Simulation summary

| compound | symmetry | case | method | remark | isotropic ¹¹⁹Sn hyperfine coupling constant A_iso [MHz] | anisotropic ¹¹⁹Sn hyperfine coupling constant b (A∥ = a + 2b) [MHz] |
|---|---|---|---|---|---|---|
| rutile SnO2 | P42/mnm | Al–Al defect pair (Al(Sn)–Al(Sn)), charge 0, spin 1, about C1 symmetry, nucleus: Sn with 6 O at 2.05 to 2.21 Å, 2.21 Å from the atom with the most spin | PBEsol on HSE06 geometries | not a gapped ground state in this method; the isotropic part lacks core polarization | 113 | 3.31 |